First-principles data

Compound	Case	Method	Remark	Result
amorphous CaMgSi2O6 network	reaction Mg-O + NH3 → Mg-NH2 + H-O of one molecule with one Mg-O bond, at one 2.01 Å bond picked for a low transition state, with the attacked Mg bonded to 4 O, and the leaving O to 1 Si, 2 Mg and 1 Ca at angles of 87°, 113° and 126° to the bond	PBE0-D3(BJ) on r2SCAN+rVV10 geometries	the same calculation in r2SCAN+rVV10 missed its lab check on reaction energies; a learned potential made the glass; other bonds change too; the search is unsure in glasses with a metal	reaction energy relative to the gas-phase molecule and the pristine glass (negative = exothermic) 0.25 eV
reaction Zr(CH3O)(MeCp)2(CH3)* + H* → Zr(CH3O)(MeCp)(CH3)* + MeCpH* on Al-terminated D023-ZrAl3(110)	MeCpH: 1-methylcyclopentadiene	optB88-vdW//rev-vdW-DF2	this method puts whole depositions too far uphill	reaction energy relative to isolated adsorbed species, without coadsorbate interactions -0.28 eV
bare anatase TiO2(001) surface	etch step (*Cl)2(*O)TiCl2 → the surface without it + TiCl4(g) (TiCl4 leaving; once the site has reacted with 4 HCl), 1.28 nm^2 surface supercell	rev-vdW-DF2//r2SCAN+rVV10	not checked against measurements; other bonds change too; the surface is metastable, as it has a lower form	overall reaction energy to the desorbed products 1.64 eV; E_des of the gaseous product 0.71 eV
reaction Sc(Cp)* → Sc(cyclo[CCHCHCHCH])* + H* on Al/Sc-terminated Al3Sc(111) precovered with 6.9 Sc per nm²	cell cross-section 1.16 nm^2	r2SCAN+rVV10//rev-vdW-DF2	this method puts whole depositions too far uphill; may include the slab's own magnetism; the program warned about an electronic state	reaction energy relative to isolated adsorbed species, without coadsorbate interactions -0.92 eV
fluorinated (111)-oriented bixbyite Y2O3 surface with 3.1 × 10¹⁴ bridging F atoms/cm²	etch step *YF + *O + HF(g) + HF(g) → *YF-F + *O-H + HF(g) (HF splitting its H-F bond over YF and O, with a second HF as the proton's relay), at a site with one Y that starts bonded to O at 2.21, O at 2.27, O at 2.30, O at 2.32, O at 2.34 and F at 2.40 Å, 1.94 nm² cell	r2SCAN+rVV10	not checked against measurements	reaction energy from separated reactants to separated products -1.59 eV; ΔE_rxn (separated reactants → separated products, best site found) -1.73 eV; adsorbed product complex energy with respect to the isolated reactants -2.36 eV; desorption energy of the gas-phase product 0.77 eV
dissociation of adsorbed SiH4 into adsorbed SiH3 and H on CH2CHCH2-precovered Co/Si-terminated CoSi(100) (3.4 CH2CHCH2/nm²)	cell cross-section 1.17 nm^2	rev-vdW-DF2	not checked against measurements; the layer rearranges into a higher form than its reference, and a lower one may exist; it may split as it lands	reaction energy relative to isolated adsorbed species, without coadsorbate interactions -0.25 eV
HfSi(210) surface reaction SiBrCl3* → SiBrCl2* + Cl* (Si-terminated slab, cell edges b < c < a)	-	optB88-vdW//rev-vdW-DF2	not checked against measurements	reaction energy relative to isolated adsorbed species, without coadsorbate interactions -2.31 eV
CHCHCHCHC* → CCHCHCHC* + H* on Al/Cu-terminated θ-CuAl2(101)	-	optB88-vdW//rev-vdW-DF2	not checked against measurements	reaction energy relative to isolated adsorbed species, without coadsorbate interactions 0.40 eV
Si0.5Ge0.5(100)-(2×1) surface, each dimer atom capped by one F	etch step F(g) → F (on its neighbour Si), with none of the surface's bonds parted, though Ge-Si is stretched to 3.0 Å (the first reaction of F• near the Si-Si back bond of (*GeF)(*Si)2SiF), near the site: one Si atom starts bonded to Si at 2.35, Ge at 2.39, Ge at 2.40, Ge at 2.40 Å, 1.22 nm² cell	r2SCAN+rVV10	not checked against measurements; its electronic state is in doubt; one random arrangement of the alloy	ΔE from the separated reactants to the product -3.61 eV
CH3 transfer from adsorbed Al(Me-amd)(CH3) to the Al/Ru-terminated RuAl(110) surface to form adsorbed Al(Me-amd)	Me-amd: N,N'-dimethylacetamidinate	optB88-vdW//rev-vdW-DF2	this method puts whole depositions too far uphill	reaction energy relative to isolated adsorbed species, without coadsorbate interactions 0.13 eV
cleavage of bromine from surface-bound SiBr2, with SiBr and Br both staying adsorbed, on Mo5Si3(110) terminated by silicon	-	RPBE//rev-vdW-DF2	not checked against measurements	reaction energy relative to isolated adsorbed species, without coadsorbate interactions -0.39 eV
diamond(110) covered with H	reaction Cl(g) + H* → HCl(g) (abstraction by a radical) at a surface C atom, periodic surface cell, 1.07 nm²	RPBE//r2SCAN+rVV10	not checked against measurements	reaction energy from separated reactants to separated products -0.48 eV